According to r²SCAN, an C guest atom in an interstitial hole of the asymmetric 22° (10 -9 -1 7)/(5 -11 6 7) grain boundary of A3 (hcp) Ru (site ranked 85 of 101 from the most stable by a learned potential, 0.84 solute atoms per nm²) (remark: not checked against measurements) has a segregation energy relative to the most stable bulk Ru site (negative = bound) of 0.04 eV.